r2SCAN+U+rVV10 run on V2WBr12 [C2/m] finished: electron effective mass parallel to the layers = 1.1 m_e, me* (DOS) = 3.0 m_e, effective conduction band density of states (300 K) = 1.3e+20 cm⁻³, E(next same-spin CB) − E(lowest CB) = 0.04 eV, separation between the spin-up and spin-down conduction band minima = 0.05 eV, effective hole mass = 2.0 m_e
r2SCAN+U+rVV10 run on Tl2Fe(SeO3)2 [C2/m] finished: electron effective mass parallel to the layers = 0.55 m_e, me* (DOS) = 0.81 m_e, effective conduction band density of states (300 K) = 1.8e+19 cm⁻³, E(next same-spin CB) − E(lowest CB) = 1.27 eV, effective hole mass = 18 m_e, hole effective mass parallel to the layers = 13 m_e
r2SCAN+rVV10 run on K(O2)4 [P1] finished: electron effective mass parallel to the layers = 2.8 m_e, me* (DOS) = 6.0 m_e, effective conduction band density of states (300 K) = 3.7e+20 cm⁻³, E(next same-spin CB) − E(lowest CB) = 0.25 eV, separation between the spin-up and spin-down conduction band minima = 0.16 eV, effective hole mass = 2.6 m_e
r2SCAN+rVV10 run on Pb2ZnO2Cl2 [C2/m] finished: electron effective mass parallel to the layers = 0.38 m_e, me* (DOS) = 0.80 m_e, effective conduction band density of states (300 K) = 1.8e+19 cm⁻³, energy distance from the lowest conduction band to the next = 0.54 eV, effective hole mass = 1.2 m_e, hole effective mass parallel to the layers = 1.0 m_e
r2SCAN+U+rVV10 run on MnPO3F·2H2O [P-1] finished: electron effective mass parallel to the layers = 0.49 m_e, me* (DOS) = 0.49 m_e, effective conduction band density of states (300 K) = 8.6e+18 cm⁻³, E(next same-spin CB) − E(lowest CB) = 0.95 eV, effective hole mass = 11 m_e, hole effective mass parallel to the layers = 19 m_e
r2SCAN+rVV10 run on (O2)Bi2F6 [Cmce] finished: electron effective mass parallel to the layers = 5.6 m_e, me* (DOS) = 12 m_e, effective conduction band density of states (300 K) = 1e+21 cm⁻³, E(next same-spin CB) − E(lowest CB) = 0.27 eV, effective hole mass = 1.8 m_e, hole effective mass parallel to the layers = 1.3 m_e
r2SCAN+rVV10 run on PbIn2PaCl8 [P2/m] finished: electron effective mass parallel to the layers = 49 m_e, me* (DOS) = 10 m_e, effective conduction band density of states (300 K) = 8e+20 cm⁻³, E(next same-spin CB) − E(lowest CB) = 0.00 eV, separation between the spin-up and spin-down conduction band minima = 0.31 eV, density of states effective mass of holes = 16 m_e
r2SCAN+rVV10 run on Sn2SeS [Pmc21] finished: electron effective mass parallel to the layers = 0.20 m_e, me* (DOS) = 0.48 m_e, effective conduction band density of states (300 K) = 8.4e+18 cm⁻³, energy distance from the lowest conduction band to the next = 0.59 eV, effective hole mass = 0.43 m_e, hole effective mass parallel to the layers = 0.33 m_e
r2SCAN+rVV10 run on La2NI2F [Ibam] finished: electron effective mass parallel to the layers = 0.54 m_e, me* (DOS) = 0.95 m_e, effective conduction band density of states (300 K) = 2.3e+19 cm⁻³, energy distance from the lowest conduction band to the next = 0.56 eV, effective hole mass = 1.6 m_e, hole effective mass parallel to the layers = 1.6 m_e
r2SCAN+rVV10 run on lead titanate [C2/m] finished: electron effective mass parallel to the layers = 4.8 m_e, me* (DOS) = 11 m_e, effective conduction band density of states (300 K) = 9.7e+20 cm⁻³, energy distance from the lowest conduction band to the next = 0.04 eV, effective hole mass = 2.8 m_e, hole effective mass parallel to the layers = 2.3 m_e
r2SCAN+rVV10 run on CdS2O3·2H2O [P21/c] finished: electron effective mass parallel to the layers = 0.44 m_e, me* (DOS) = 0.47 m_e, effective conduction band density of states (300 K) = 8e+18 cm⁻³, energy distance from the lowest conduction band to the next = 0.49 eV, effective hole mass = 7.6 m_e, hole effective mass parallel to the layers = 5.6 m_e
r2SCAN+U+rVV10 run on V2BrCl3 [C2/m] finished: electron effective mass parallel to the layers = 2.1 m_e, me* (DOS) = 9.2 m_e, effective conduction band density of states (300 K) = 7.1e+20 cm⁻³, E(next same-spin CB) − E(lowest CB) = 0.02 eV, effective hole mass = 6.1 m_e, hole effective mass parallel to the layers = 4.1 m_e
r2SCAN+U+rVV10 run on CrSb2F12 [P-1] finished: electron effective mass parallel to the layers = 0.82 m_e, me* (DOS) = 0.51 m_e, effective conduction band density of states (300 K) = 9e+18 cm⁻³, E(next same-spin CB) − E(lowest CB) = 0.66 eV, separation between the spin-up and spin-down conduction band minima = 0.14 eV, effective hole mass = 25 m_e
r2SCAN+rVV10 run on GePH [Cmc21] finished: electron effective mass parallel to the layers = 0.24 m_e, me* (DOS) = 0.31 m_e, effective conduction band density of states (300 K) = 4.4e+18 cm⁻³, energy distance from the lowest conduction band to the next = 1.52 eV, effective hole mass = 0.81 m_e, hole effective mass parallel to the layers = 0.73 m_e
r2SCAN+rVV10 run on BiGaTe [Cm] finished: electron effective mass parallel to the layers = 0.36 m_e, me* (DOS) = 0.99 m_e, effective conduction band density of states (300 K) = 2.5e+19 cm⁻³, energy distance from the lowest conduction band to the next = 0.80 eV, effective hole mass = 0.31 m_e, hole effective mass parallel to the layers = 0.32 m_e
r2SCAN+rVV10 run on Ba(OH)2·H2O [Pmc21] finished: electron effective mass parallel to the layers = 0.51 m_e, me* (DOS) = 0.51 m_e, effective conduction band density of states (300 K) = 9.1e+18 cm⁻³, energy distance from the lowest conduction band to the next = 1.00 eV, effective hole mass = 3.2 m_e, hole effective mass parallel to the layers = 2.2 m_e